r2SCAN+rVV10 predicts that Ga4N2PAs (Amm2, No. 38) has a spectral reflectance at 589 nm of 25.75 %, a refractive index n (λ = 589 nm) of 3.030, a 589 nm extinction coefficient of 0.286, a refractive index n (λ = 193 nm) of 2.410 and a 193 nm extinction coefficient of 2.229.
PBEsol+D3(BJ) gives the potassium oxide KO (Cmce, No. 64) a spectral reflectance at 589 nm of 7.266 %, a refractive index n (λ = 589 nm) of 1.738, a 589 nm extinction coefficient of 0.000, a refractive index n (λ = 193 nm) of 1.897 and a 193 nm extinction coefficient of 0.384.
DSH gives the lanthanum yttrium aluminum oxide LaYAl2O6 (P4/mmm, No. 123) (2 + 2 superlattice) a spectral reflectance at 589 nm of 10.42 %, a refractive index n (λ = 589 nm) of 1.954 and a 589 nm extinction coefficient of 0.000.
SCAN gives D019 Ti3Sn (P63/mmc) a spectral reflectance at 589 nm of 52.43 %, a refractive index n (λ = 589 nm) of 3.079, a 589 nm extinction coefficient of 3.042, a refractive index n (λ = 193 nm) of 1.615 and a 193 nm extinction coefficient of 2.497.
r²SCAN predicts that ordered Ta3Al0.5Ga0.5 (Amm2, No. 38) (1 + 1 superlattice) has a spectral reflectance at 589 nm of 55.77 %, a refractive index n (λ = 589 nm) of 3.578 and a refractive index n (λ = 193 nm) of 1.690.
HLE17 gives cubic TiS2 (Fd-3m, No. 227) a spectral reflectance at 589 nm of 29.52 %, a refractive index n (λ = 589 nm) of 2.413, a 589 nm extinction coefficient of 1.430, a refractive index n (λ = 193 nm) of 0.635 and a 193 nm extinction coefficient of 1.374. In the lab, TiS2 (P-3m1) shows a refractive index of 3.79 (at 589 nm, only one index listed).
GGA-PBEsol predicts that the tin tungsten oxide SnWO4 (I41md, No. 109) (remark: doubtful: two programs disagree under PBEsol) has a spectral reflectance at 589 nm of 33.35 % and a 589 nm extinction coefficient of 1.374.
r²SCAN gives AlGaSnBi2 intermetallic (P4/mmm, No. 123) (2 + 2 superlattice) (remark: doubtful: it relaxed to a cell whose proportions differ from the given one's by over 8%) a spectral reflectance at 589 nm of 71.18 %, a refractive index n (λ = 589 nm) of 2.618, a 589 nm extinction coefficient of 4.821, a refractive index n (λ = 193 nm) of 0.421 and a 193 nm extinction coefficient of 2.070.
GGA-PBEsol predicts that MgCu2SnSe2S2 (P222, No. 16) (2 + 2 superlattice) has a spectral reflectance at 589 nm of 25.13 %, a refractive index n (λ = 589 nm) of 2.777, a 589 nm extinction coefficient of 0.755, a refractive index n (λ = 193 nm) of 2.225 and a 193 nm extinction coefficient of 1.996.
r²SCAN predicts that V2Pd intermetallic (P4/nmm, No. 129) has a spectral reflectance at 589 nm of 63.66 % and a 193 nm extinction coefficient of 2.361.
GGA-PBEsol predicts that ordered K0.5Na0.5NbO3 (P4mm, No. 99) (1 + 1 superlattice) has a spectral reflectance at 589 nm of 20.91 %, a refractive index n (λ = 589 nm) of 2.685, a 589 nm extinction coefficient of 0.000, a refractive index n (λ = 193 nm) of 1.214 and a 193 nm extinction coefficient of 0.401. Experiment gives K0.5Na0.5NbO3 (alloy, Amm2) a refractive index of 2.23 (film, at 670 nm, along c, 298 K, approximate value, waveguide refractometry).
r2SCAN-L predicts that epsilon carbide (Fe3C) has a spectral reflectance at 589 nm of 55.45 %, a refractive index n (λ = 589 nm) of 3.022, a 589 nm extinction coefficient of 3.310, a refractive index n (λ = 193 nm) of 1.511 and a 193 nm extinction coefficient of 2.296.
HLE16 gives In2Ga2AsPSb2 (P2) (1 + 1 superlattice) a spectral reflectance at 589 nm of 33.06 %, a refractive index n (λ = 589 nm) of 3.355, a 589 nm extinction coefficient of 1.040, a refractive index n (λ = 193 nm) of 1.092 and a 193 nm extinction coefficient of 2.221.
LDA predicts that HfAuGeSi (P4/nmm, No. 129) has a spectral reflectance at 589 nm of 59.81 %, a refractive index n (λ = 589 nm) of 3.590, a 589 nm extinction coefficient of 3.829, a refractive index n (λ = 193 nm) of 1.374 and a 193 nm extinction coefficient of 2.480.
GGA-PBEsol predicts that VNiGe (P-6m2) has a spectral reflectance at 589 nm of 45.42 %, a refractive index n (λ = 589 nm) of 3.537, a refractive index n (λ = 193 nm) of 2.045 and a 193 nm extinction coefficient of 2.402.
r2SCAN-L gives ordered Cr4In0.5Ga0.5 (P4/n, No. 85) (2 + 2 superlattice) a spectral reflectance at 589 nm of 64.78 %, a refractive index n (λ = 589 nm) of 4.859, a 589 nm extinction coefficient of 4.568, a refractive index n (λ = 193 nm) of 1.533 and a 193 nm extinction coefficient of 2.444.
r²SCAN gives ordered Ba0.5Sr0.5Mg0.5Zn0.5Si (Pmm2, No. 25) (1 + 1 superlattice) a spectral reflectance at 589 nm of 50.56 %, a 589 nm extinction coefficient of 2.384, a refractive index n (λ = 193 nm) of 0.751 and a 193 nm extinction coefficient of 1.818.
LDA gives UCo2Ni2Sn intermetallic (Imm2, No. 44) (1 + 1 superlattice) a spectral reflectance at 589 nm of 58.73 %, a refractive index n (λ = 589 nm) of 3.712, a 589 nm extinction coefficient of 3.712, a refractive index n (λ = 193 nm) of 1.389 and a 193 nm extinction coefficient of 2.351.
GGA-PBEsol gives YbPdPtPb intermetallic (P4/mmm, No. 123) (1 + 1 superlattice) a spectral reflectance at 589 nm of 63.36 %, a refractive index n (λ = 589 nm) of 2.468, a 589 nm extinction coefficient of 3.862, a refractive index n (λ = 193 nm) of 1.231 and a 193 nm extinction coefficient of 1.812.
revTPSS gives the yttrium selenide YSe2 (Immm, No. 71) (remark: doubtful) a spectral reflectance at 589 nm of 21.32 %, a refractive index n (λ = 589 nm) of 2.554 and a 589 nm extinction coefficient of 0.593.
GGA-PBEsol predicts that quaternary Heusler MnFeCoGa (F-43m) (1 + 1 superlattice) has a spectral reflectance at 589 nm of 62.63 % and a refractive index n (λ = 193 nm) of 1.815.
GGA-PBEsol gives TaPt2Ni intermetallic (I4/mmm, No. 139) a spectral reflectance at 589 nm of 54.92 %, a refractive index n (λ = 589 nm) of 5.300, a 589 nm extinction coefficient of 2.708, a refractive index n (λ = 193 nm) of 1.315 and a 193 nm extinction coefficient of 2.186.
rSCAN predicts that BaPdRuSiGe (C222, No. 21) (1 + 1 superlattice) has a spectral reflectance at 589 nm of 44.60 %, a refractive index n (λ = 589 nm) of 2.768, a 589 nm extinction coefficient of 2.406, a refractive index n (λ = 193 nm) of 1.736 and a 193 nm extinction coefficient of 1.543.
r²SCAN predicts that the sodium niobium oxide NaNbO3 (P4mm, No. 99) has a spectral reflectance at 589 nm of 16.02 %, a refractive index n (λ = 589 nm) of 2.335, a 589 nm extinction coefficient of 0.000, a refractive index n (λ = 193 nm) of 1.086 and a 193 nm extinction coefficient of 1.350.
rev-vdW-DF2 gives GeSeS (P-4m2, No. 115) (2 + 2 superlattice) a spectral reflectance at 589 nm of 27.97 %, a refractive index n (λ = 589 nm) of 3.216, a 589 nm extinction coefficient of 0.288, a refractive index n (λ = 193 nm) of 1.759 and a 193 nm extinction coefficient of 1.919.
GGA-PBEsol gives PtMn4 (I4/m) (remark: not the ground state; doubtful: two programs disagree under PBEsol) a spectral reflectance at 589 nm of 70.95 %, a 589 nm extinction coefficient of 5.418 and a 193 nm extinction coefficient of 2.378.
GGA-PBEsol predicts that the cadmium titanium silicide CdTi2Si (R-3m, No. 166) has a spectral reflectance at 589 nm of 49.48 %, a refractive index n (λ = 589 nm) of 2.888, a 589 nm extinction coefficient of 2.784, a refractive index n (λ = 193 nm) of 1.023 and a 193 nm extinction coefficient of 2.241.
GGA-PBEsol gives the nickel silicide Ni4Si (Cmmm, No. 65) a spectral reflectance at 589 nm of 58.08 %, a refractive index n (λ = 589 nm) of 2.444, a refractive index n (λ = 193 nm) of 1.234 and a 193 nm extinction coefficient of 1.923.
r2SCAN-L predicts that AgCuAuInBi2 (Pmm2, No. 25) (1 + 1 superlattice) has a spectral reflectance at 589 nm of 67.57 %, a refractive index n (λ = 589 nm) of 1.960, a 589 nm extinction coefficient of 3.926, a refractive index n (λ = 193 nm) of 0.866 and a 193 nm extinction coefficient of 1.806.
r²SCAN gives Ag2BiSb (Pmma) (1 + 1 superlattice) (remark: doubtful) a spectral reflectance at 589 nm of 76.65 %, a refractive index n (λ = 589 nm) of 1.736 and a 589 nm extinction coefficient of 4.718.
SCAN predicts that the ruthenium silicide RuSi2 (P4/mmm, No. 123) has a spectral reflectance at 589 nm of 34.30 %, a refractive index n (λ = 589 nm) of 3.385, a 589 nm extinction coefficient of 1.175, a refractive index n (λ = 193 nm) of 2.708 and a 193 nm extinction coefficient of 2.541.
rev-vdW-DF2 predicts that the manganese platinum selenide MnPtSe4 (C2/m, No. 12) has a spectral reflectance at 589 nm of 53.41 %, a refractive index n (λ = 589 nm) of 3.474, a 589 nm extinction coefficient of 3.132, a refractive index n (λ = 193 nm) of 1.542 and a 193 nm extinction coefficient of 1.429.